Computed values

We ran r2SCAN+rVV10 on W3MoSe2Te6 [P3m1] (+2.4% uniaxial strain along [1-100]) and found that its lowest Γ-point phonon frequency excluding acoustic modes (imaginary reported as negative) is 15.04 cm^-1. We ran PBEsol on CdLiNaO₂ [#156] ((11-20) biaxial strain, ε = +3%) and found that its lowest Γ-point phonon frequency excluding acoustic modes (imaginary reported as negative) is 111.8 cm^-1. We ran PET-OMat-S (machine-learned potential) on GaIn₂P₂Sb [#8] and found that its lowest Γ-point phonon frequency excluding acoustic modes (imaginary reported as negative) is 50.14 cm^-1, its Tr(κL)/3 at 300 K is 11.89 W/mK and its directionally averaged lattice thermal conductivity at 300 K without isotope scattering is 12.01 W/mK. When RbLiZnF6 [P312] (+1.5% uniaxial strain along [0001]) is calculated with PET-OMAD-S (machine-learned potential), the lowest Γ-point phonon frequency excluding acoustic modes (imaginary reported as negative) is 63.87 cm^-1. We ran PBEsol on AlAs₄GaIn₂ [#115] (at the lattice parameters of In₂GaAlSb₄) and found that its lowest Γ-point phonon frequency excluding acoustic modes (imaginary reported as negative) is 48.17 cm^-1. We ran PBEsol on In₆Rh [#123] and found that its lowest Γ-point phonon frequency excluding acoustic modes (imaginary reported as negative) is 33.32 cm^-1. When Cu₂K₂S₄Th [#12] (external pressure of 1.5 GPa) is calculated with HSE06, the lowest Γ-point phonon frequency excluding acoustic modes (imaginary reported as negative) is 75.79 cm^-1. When Ge₂Se₈SiSn [#81] is calculated with r2SCAN, the lowest Γ-point phonon frequency excluding acoustic modes (imaginary reported as negative) is 40.67 cm^-1, the average electronic part of the relative permittivity is 6.314 and the isotropically averaged refractive index n(λ → ∞) is 2.513. We ran PBEsol on D022 VPd3 [I4/mmm] (+1.5% shear strain between [100] and [001]) and found that its lowest Γ-point phonon frequency excluding acoustic modes (imaginary reported as negative) is 149.5 cm^-1. When MoTa₂W₄ [#166] (uniaxial [0001] strain of +0.8%) is calculated with PBEsol, the lowest Γ-point phonon frequency excluding acoustic modes (imaginary reported as negative) is 131.8 cm^-1. We ran PBEsol on Al₂As₄Ga₃P [#160] and found that its lowest Γ-point phonon frequency excluding acoustic modes (imaginary reported as negative) is 45.50 cm^-1. We ran HSE06 on Ag₂AlGaTe₆Zn₂ [#1] (external pressure of 3 GPa) and found that its lowest Γ-point phonon frequency excluding acoustic modes (imaginary reported as negative) is 30.38 cm^-1.